Calculated properties

## monoclinic (P21/c) HfO2 with Sr on 3.12% of the cation sites and Mo on 3.12% of the cation sites, stress-free, one quasi-random Hf30SrMoO64 cell
r2SCAN meta-GGA results
remark: not checked against measurements
min(apc, bpc, cpc): 5.127 Å
bpc (apc ≤ bpc ≤ cpc): 5.196 Å
longest pseudocubic axis: 5.298 Å

## SiH3N(CH3)2* → SiH2N(CH3)2* + H* on the Ni-terminated (100) surface of δ-Ni2Si (b < a < c setting) with 2.9 PF3/nm² preadsorbed, surface cell area 1.05 nm²
rev-vdW-DF2 results
remark: this method missed its lab check on clean surfaces' barriers; the layer rearranges into a higher form than its reference, and a lower one may exist
TS energy vs. gas-phase reactant: -1.86 eV
change in apparent activation energy relative to the clean surface, both measured from the gas phase: 0.24 eV

## the reaction Ir(CH2CHCHCH2)(Cp)* → Ir(Cp)* + CH2CHCHCH2* on Ir(100)
harmonic transition-state theory on optB88-vdW//rev-vdW-DF2 results
remark: the same calculation in rev-vdW-DF2 missed its lab check on barriers; the path may rise further; only an estimate, as no saddle converged
log10(k1/s⁻¹), forward step, T = 200 °C: -3.3
log10(k1/s⁻¹), forward step, T = 300 °C: -0.4
log10(k1/s⁻¹), forward step, T = 400 °C: 1.6
log10 of the reverse rate constant in s⁻¹ at 300 °C, per site at unit coverages: -37.7
log10 of the probability of reaction per surface impingement from the gas at 300 °C: -5.1

## monoclinic HfO2 [#14], Sc at the Hf position paired with Zr at the Hf position, charge 0, spin 1/2, about C1 symmetry, nucleus: Hf with 7 O at 2.04 to 2.23 Å, 2.23 Å from the atom with the most spin
DD-PBE0 on HSE06 geometries results
Voronoi spin population of the atom: -0.011 electrons

## hexagonal GaN [#186], Ga-site Mn at an a-type TED, Burgers vector 1/3⟨11-20⟩, line along [0001], glide plane (1-100), core structure: 8 ring, one defect per 10.4 Å of line
HSE06 on r2SCAN geometries results
remark: the same calculation in r2SCAN missed its lab check in Si; the clean core has a lower form, which was corrected for
defect–dislocation binding energy at midgap EF, q = -1 at the core and q = 0 in the bulk, positive for attraction: 1.36 eV
binding energy to the dislocation in charge state +1 (positive = attractive): 1.85 eV
binding energy to the dislocation in charge state -1 (positive = attractive): 1.38 eV

## clean Si0.5Ge0.5(001)-2×1, band of the Si-H stretch of SiH3 bonded to Si (the higher in wavenumber of 2 such; 2 modes per cell) at the reacting site after the step Si2H6(g) → Si2H5* + H* (at the two atoms of one dimer (bare Si and bare Si)), 2.5 nm² cell
r2SCAN+rVV10 results
remark: not checked against measurements; the product may have lower forms
infrared band strength per cell for out-of-plane polarisation: 48 km/mol

## α-Al2O3 [R-3c], La on Al's site next to Zn on Al's site, charge 0, spin 1/2, about C1 symmetry, nucleus: Al with 6 O at 1.80 to 1.98 Å, 1.97 Å from the atom with the most spin
PBEsol on HSE06 geometries results
Voronoi spin population of the atom: -0.005 electrons

## zircon (ZrSiO4), P at the O position
DD-RSH-CAM results
remark: this method missed its lab check on levels
PL FWHM (300 K, hole capture, initial charge -1): 0.66 eV

## AlN, B at the Al position paired with a N interstitial, charge +1, spin 1, about Cs symmetry, nucleus: Al with 4 N at 1.84 to 1.89 Å, 2.66 Å from the atom with the most spin, mean of 2 alike
HSE06 hybrid DFT results
remark: the ground state is unsure
aluminum-27 nuclear quadrupole coupling eQV_zz/h: 12.4 MHz
asymmetry parameter η: 0.22
Voronoi spin population of the atom: 0.028 electrons
spin-up minus spin-down s occupation in the atom's PAW sphere: 0.006 electrons
p contribution to the site's PAW-sphere spin magnetisation: 0.013 electrons
d-projected spin magnetization within the atom's PAW sphere: 0.009 electrons

## wurtzite ZnO [P63mc], Na on Zn's site next to Na on Zn's site, charge -1, spin 1/2, about Cs symmetry, nucleus: Zn with 4 O at 1.92 to 1.99 Å, 3.08 Å from the atom with the most spin
DD-PBE0 on HSE06 geometries results
CQ(⁶⁷Zn): -8.99 MHz
Voronoi spin population of the atom: -0.002 electrons

## Ge-substituted cubic BN (F-43m) ([Ge] = 2.7×10²¹ cm⁻³, 3.12% of N sites), periodic dopant array, charge state q = 0, cell fixed to the undoped r2SCAN lattice, local symmetry 3m
r2SCAN meta-GGA results
remark: not checked against measurements; another form is close in energy, and other methods may prefer it
average linear lattice expansion if the cell were free to relax: 1.220 %
fractional lattice constant change divided by dopant number density: 4.59 Å³
theoretical band gap change due to dopant-induced lattice strain alone: -0.048 eV

## Si(100)-(2×1), with one NH2 and one H on each dimer, and every NH2 on the same side of the row, etch step (*Si)2(*SiH)Si(NH2) + HBr(g) → (*Si)2(*SiH)SiBr + NH3(g) (HBr replacing NH2), 1.18 nm² cell
transition-state theory on HSE06-D3(BJ)//r2SCAN+rVV10 with a ωB97M-V cluster correction results
remark: r2SCAN+rVV10 missed its lab check on barriers; a higher saddle may lie on the way; a lower path may exist; the saddle covers only a later part of the step
log₁₀[k(25 °C)/s⁻¹] for reaction from the adsorbed complex: 5.8
log₁₀[k(250 °C)/s⁻¹] for reaction from the adsorbed complex: 9.2
log₁₀[k(600 °C)/s⁻¹] for reaction from the adsorbed complex: 11.1

## bare β-Ga2O3(010), ordered monolayer of C6H6O (R-OH → RO* + H*, R = phenyl, H* on a surface anion)
BEEF-vdW on rev-vdW-DF2 geometries results
remark: not checked against measurements; the uncoated surface has a lower, rebuilt form; a small difference, which magnifies errors
reaction energy per additional molecule as coverage goes from 2.91 to 4.37 nm⁻² (negative if favourable): -1.4 eV

## Ge(111) slab with a single H atom adsorbed on every top-layer atom, band of the Ge-H stretch of GeH bonded to three Ge (4 modes per cell) at the reacting site after the step Ge-H* + MoO2Cl2 → Ge-MoO2Cl* + HCl, cell area 1.2 nm²
rev-vdW-DF2 results
remark: not checked against measurements; the product may have lower forms
infrared band strength per cell for out-of-plane polarisation: 35 km/mol

## pristine Ru(0001), band of the Ti-Cl stretch of Cl bonded to Ti (one mode per cell) at the reacting site before the step TiCl3* → TiCl2* + Cl* (earlier: TiCl4 dissociates at its bond to Cl), cell area 1.0 nm²
r2SCAN+rVV10 results
mean length of the bonds involved in the stretch: 2.209 Å
Cartesian interatomic force constant along the bond: 12.9 eV/Å²

## gaseous CoH(PF3)4, 10 Pa diluted in 100 Pa N2
unimolecular rate theory on CCSD(T)//PBE0-D3(BJ) results
remark: the same calculation in ωB97M-V missed its lab check on main-group rates
common logarithm of the upper bound to the total one-step unimolecular thermal decomposition rate in s⁻¹ at 200 °C: -2.4
common logarithm of the upper bound to the total one-step unimolecular thermal decomposition rate in s⁻¹ at 300 °C: 1.6

## CdTe:Na (F-43m, N_Na = 2.3×10²⁰ cm⁻³, 1.56% of Cd sites), regular array of uncharged dopant atoms, r2SCAN+rVV10-optimized cell of the undoped host, spin-orbit effects omitted
LAK on r2SCAN geometries results
remark: the same calculation in HSE06 missed its lab check
theoretical band-gap change ΔEg for jellium hole doping of the pure host to the same carrier concentration: 0.003 eV
increase in the absorption threshold energy on adding the same number of holes to the undoped host in jellium: 0.167 eV
m*_opt (undoped host + jellium, same hole concentration): 0.605 m_e
unscreened plasma energy Ep of the host crystal with the same hole density compensated by jellium instead of dopant ions: 0.717 eV

## a-Ta2O5 (4.7 OH/nm²), surface Ta atom (bonded to 5 O, and to Cl of the adsorbate; 1.9 Å below the adsorbate-free surface's top heavy atom) beside intact adsorbed HfCl4, areal coverage of 0.79 per square nanometer
r2SCAN+rVV10 results
remark: one small patch, and a learned potential made the glass; the surface is metastable, as it has a lower form
minimum bond distance r_min(Ta–O): 1.87 Å
length of the longest tantalum–oxygen bond: 2.12 Å
Ta–Cl bond length to the adsorbate: 2.62 Å

## 4H-SiC [P63mc], P on Si's site next to a vacancy of Si, on the hexagonal site of Si and the quasi-cubic site of Si, net spin 3 μB at charge 0 and 2 μB at charge -1, in a metastable form at charge -1
HSE06 hybrid DFT results
remark: the spin is unsure
mass-weighted displacement ΔQ between charge states 0 and -1: 0.69 amu^½ Å
largest single-atom relaxation between charge states 0 and -1: 0.07 Å

## Re_4 cluster on α-cristobalite SiO2(101) functionalized with F at 4.9 per nm², no reaction with the surface
GGA-PBEsol results
remark: the same calculation in r2SCAN+rVV10 missed its lab check; rests on an intact structure that is metastable against reacting with the surface
energy change on going from the flat-lying to the heaped or upright form: -0.21 eV

## the aqueous oxidation of the Si-H bond of Si(CH3)3-H (a cluster model of hydrogen-rich SiC or SiCO) by HO2⁻, 3 further explicit waters, etchant at 1 mol/L, multistep oxidation
r2SCAN-D4/SMD//B3LYP-D4 results
remark: this method missed its lab check
activation free energy at 25 °C (largest rise from the reactants or any earlier minimum): 101.1 kJ mol⁻¹
base-10 logarithm of the per-bond Eyring rate in s⁻¹ at 25 °C and an etchant concentration of 1 mol L⁻¹: -4.9

## InN(0001):H, reaction GeH4(g) + H* → GeH3* + H2(g) (exchange with a surface group; the molecule's H atom bonds to the surface group's H atom, and the rest of the molecule stays on the surface) at a surface In atom, fractional H surface coverage 0.75, slab supercell with 1.30 nm² surface area per side
r2SCAN+rVV10 results
change in activation energy on including ZPE, with the adsorbed state as the initial state: -0.06 eV
zero-point correction to ETS, with the separated reactants as the zero of energy: -0.04 eV
ZPE(adsorbed state before reaction) − ZPE(separated reactants): 0.01 eV
ZPE correction to the reaction energy, separated reactants → separated products: -0.08 eV

## H interstitial in amorphous SnO2
HISS results
remark: a learned potential made the glass; not checked against measurements; leaves out levels buried in the valence band; some of its traps are shallow in r2SCAN, and may ionise in a larger cell
SD of the filled KS defect eigenvalue over sites, q = -1, OH plus trapped electron pair: 0.62 eV

## cyclo[CH(SiH3)CHCHCHCH] ring on Ni/Si-terminated NiSi(010) with lattice constants b < a < c
r2SCAN+rVV10//rev-vdW-DF2 results
remark: the same calculation in rev-vdW-DF2 missed its lab check
binding energy to the surface (negative if bound): -3.19 eV
ΔE_form with SiH4, CH4 and H2 gases as the energy reference: 3.57 eV

## a-InGaZnO (In:Ga:Zn = 2:1:2), O atom (bonded to 3 In and 1 Zn; 3.78 Å from the defect) at an O vacancy holding one H (charge -1; as H on metal; the missing O was bonded to 3 In and 1 Zn; nearest metals In at 1.8 Å, In at 2.2 Å, Zn at 2.2 Å, In at 2.3 Å and Zn at 3.7 Å)
r2SCAN meta-GGA results
remark: such values missed their lab check; a learned potential made the glass; it may ionize in a larger cell; metals trap two of the electrons, and in HSE06 such forms are almost never as stable as charge +1
¹⁷O quadrupole coupling constant (C_Q): 1.96 MHz
electric field gradient asymmetry parameter: 0.34

## Ag diffusion along the coincidence interface of Ir(111) with Ti-terminated TiN(111), matched at 16:13 surface cells, rotated by 13.9°, TiN strained by 0.8% and 0.8%
r2SCAN meta-GGA results
remark: this method missed its lab check; an idealized interface; metastable, as the host can rebuild around the defect
activation energy for diffusion along [-101] (including any defect formation energy): 3.66 eV
activation energy for diffusion along [1-21] (including any defect formation energy): 3.66 eV
minimum activation energy over directions, referenced to bulk diffusion: -0.38 eV
Qgb,min − Q_bulk + E_seg: -0.80 eV

## tetragonal Ta4N5 [#87], diffusion of interstitial Sb
r2SCAN meta-GGA results
remark: not checked against measurements; a lower, disordered structure isn't counted
energy of the true interstitial relative to the lowest-energy configuration, in which it occupies a host site: 0.79 eV

## gaseous InC12H32NOSi2, the monomer of In2(CH2SiMe3)4(dmae)2 (CH2SiMe3 has SMILES C[Si](C)(C)[CH2-]), from the crystal with space group C2/c, 2 formula units per primitive cell
rev-vdW-DF2 results
magnitude of the molecular dipole: 4.78 D

## pristine rutile TiO2(110), C atom (in CHO2; bonded to H and 2 O) of reacted HCOOH (split into CHO2 (on Ti) and H (on O)), areal coverage of 0.87 per square nanometer
r2SCAN on r2SCAN+rVV10 geometries results
remark: other products may be lower
Bader charge on C in the ground state: 1.64 e

## interstitial C near the interface of amorphous Al2O3 on amorphous InGaZn4O7, 1.3 Å into the amorphous Al2O3 from interface 2, bonded to 2 O + 1 Zn at charge +2, bonded to 1 Al + 1 In + 2 O at charge 0, Fermi level at the VBM of amorphous InGaZn4O7, against graphite
HSE06 hybrid DFT results
remark: one site in one model; includes a wider rearrangement of the stack; not converged with the cell's size; not checked against measurements
E^f (q = +1): 1.55 eV
E^f (q = 0): 4.05 eV

## amorphous In-Ga-O with In:Ga = 3:1, O atom (neighbours Ga at 1.81 Å (which has 4 O), In at 2.09 Å (6 O), In at 2.13 Å (5 O)), melt-quench model no. 6, without defects, 1 eV smearing, energy calibration from the experimental ZnO peak position
r2SCAN with half a core hole results
remark: such values missed their lab check; a learned potential made the glass
photon energy at which the O K-edge absorption cross section first reaches 0.25 Mb: 532.26 eV
center of mass of the O K-edge XAS spectrum between 528 and 548 eV: 539.09 eV
O K-edge XAS peak position (1st of 5 peaks): 534.1 eV
energy position of oxygen K-edge XANES peak 2 of 5: 536.8 eV
position of the 3rd of 5 oxygen K-edge X-ray absorption peaks: 539.6 eV
O K-edge XAS peak position (4th of 5 peaks): 542.2 eV

## the aqueous cleavage of the Si-O bond of SiF3-OSi(OH)3 (a cluster model of SiO2) by water (helped by acetic acid), 3 further explicit waters, etchant at 1 mol/L, associative path
ωB97M-V/C-PCM//B3LYP-D4 results
remark: this method missed its lab check; in ωB97M-V/SMD it lies below a neighboring minimum, so is no barrier from that side
free energy at 25 °C of the third activated complex (2 hydrogen transfers) with the separated reactants taken as zero: 29.9 kJ mol⁻¹